Computed values

According to r²SCAN, a neutral N interstitial in Y6ScAlN8 in R-3m (48-atom cell, from the pure elements) has a formation energy E_f of 1.24 eV.
At the GGA-PBEsol level, a neutral vacant Pr site in PrRu2Ge2 in I4/mmm (25-atom host supercell, chemical potentials taken from the elemental phases) shows a formation energy E_f of 4.84 eV.
According to OFR2, a neutral vacant Co site in Co2Hf3Si4 in C2/m (27-atom host supercell, chemical potentials taken from the elemental phases) (remark: doubtful: it includes the strain energy of another functional's geometry) has a formation energy E_f of 1.44 eV.
At the PET-OMAD-S (machine-learned potential) level, a neutral Ga interstitial in Ga6Ge5 in R-3c (supercell of 44 atoms, under gallium-rich conditions) shows a formation energy E_f of 0.81 eV.